First-principles data

We ran r²SCAN+rVV10 on the reaction SiH3* → SiH2* + H* (decomposition of an adsorbed fragment; the group's H moves to a surface Ga atom that is two bonds from its site, and its Si atom bonds to a surface Sb atom that is bonded to its site) at two bonded surface atoms (Ga-SiH3 and Sb-H) on otherwise clean GaSb(110) surface (slab model with a 1.58 nm² lateral cell) and found that its r(H-Ga), bond formed, in the product geometry is 1.56 angstrom and its r(Si-Sb), bond formed, in the product geometry is 2.62 angstrom.